{"formula": "Cu3KNa2P2", "sg": "R-3m", "case": "Ag atom occupying a Cu lattice site, 1 in 12", "xc": "MACE-MPA-0 (machine-learned potential)", "substitutional energy [eV]": 0.18}
{"formula": "chalcostibite CuSbS2", "sg": "Pnma", "case": "W substituting for Cu, 1 in 8", "xc": "HSE06", "remark": "doubtful: it includes the strain energy of another functional's geometry", "substitutional energy [eV]": 2.91}
{"formula": "famatinite Cu3S4Sb", "sg": "I-42m", "case": "Pd atom occupying a Sb lattice site, 1 in 4", "xc": "r2SCAN", "substitutional energy [eV]": 0.37}
{"formula": "B2La3Pt9Zn", "sg": "P-3m1", "case": "C atom occupying a B lattice site, 1 in 4", "xc": "r2SCAN", "substitutional energy [eV]": 2.13}
{"formula": "magnesium peroxide", "sg": "Pa-3", "case": "Li atom occupying a Mg lattice site, 1 in 16", "xc": "MACE-MPA-0 (machine-learned potential)", "substitutional energy [eV]": 2.68}
{"formula": "Mg2RuH4", "sg": "Cmcm", "case": "Rh substituting for Ru, 1 in 8", "xc": "SCAN+rVV10", "remark": "doubtful: it includes the strain energy of another functional's geometry", "substitutional energy [eV]": 0.49}
{"formula": "Ba3O9PbTi2", "sg": "P-3m1", "case": "Cl atom occupying an O lattice site (next to 2 Ti), 1 in 18", "xc": "PBEsol", "substitutional energy [eV]": 2.29}
{"formula": "H2HfTe", "sg": "R3m", "case": "I atom occupying a Te lattice site, 1 in 16", "xc": "rMS-RPBEl", "remark": "doubtful: it includes the strain energy of another functional's geometry", "substitutional energy [eV]": 1.28}
{"formula": "La3NiInS7", "sg": "P63", "case": "Cl substituting for S (site 1 of 3), 1 in 14", "xc": "PBEsol", "remark": "not the ground state", "substitutional energy [eV]": -0.25}
{"formula": "Al7Ca3Mg2", "sg": "C2/m", "case": "Hg atom occupying an Al lattice site (6-fold site), 1 in 21", "xc": "PET-OMAD-S (machine-learned potential)", "substitutional energy [eV]": -0.23}
{"formula": "Y4ScSe7", "sg": "Cm", "case": "P substituting for Se (site 5 of 7), 1 in 21", "xc": "r2SCAN", "substitutional energy [eV]": 0.91}
{"formula": "Ru2TaTi", "sg": "Cmmm", "case": "vanadium atom occupying a Ti lattice site (site 2 of 2), 1 in 6", "xc": "HSE06", "remark": "doubtful: it includes the strain energy of another functional's geometry", "substitutional energy [eV]": 1.71}